Compound  Space group  Theory  Result
AlCu2CaS4  I-42m  r²SCAN  d_NN(Al–S) 2.24 Å; d_NN(Cu–S) 2.34 Å; d_NN(Ca–S) 2.91 Å
PdAu2Zn6  Immm  r²SCAN  d_NN(Pd–Zn) 2.60 Å; d_NN(Au–Zn) 2.61 Å